First-principles data

We ran GFN1-xTB (tight binding) on Ge1 N8 Si5 (I-4, No. 82) (ε_biax = +3% in the (001) plane, all other strains zero) and found that its strain energy E_s is 25.41 meV per atom and its average in-plane normal stress (+ tensile, − compressive) is 12.04 GPa.